Formula	Symmetry	System	Method	Work function φ [eV]	lab value
Mo2O3	R-3c	(10-17) surface	DFT-r2SCAN	4.1	-
luzonite Cu3AsS4(102)	-	-	r2SCAN+rVV10	5.6	-
orthorhombic Mn7Cu2Ga3(132)	No. 71	-	DFT-r2SCAN	4.4	-
orthorhombic LiNi3O4(021)	No. 65	-	DFT-r2SCAN	4.7	-
tetragonal VAu4(301)	No. 87	-	DFT-r2SCAN	4.5	-
Ti3BO	Cmcm	(010) surface	DFT-r2SCAN	3.9	-
Ti2MoC3	Pnma	(203) surface	DFT-r2SCAN	3.9	-
B20 CoSi(100)	No. 198	spin polarisation off	DFT-r2SCAN	4.6	CoSi (P213): work function = 4.87 eV (polycrystal)
Nb2Tc	I4/mmm	(110) surface	DFT-r2SCAN	4.4	-
tetragonal TcSi2(110)	No. 139	-	DFT-r2SCAN	4.7	-
cubic Mg3Co2(211)	No. 213	-	DFT-r2SCAN	3.5	-
orthorhombic Co2MnSi(221)	No. 63	-	DFT-r2SCAN	4.7	-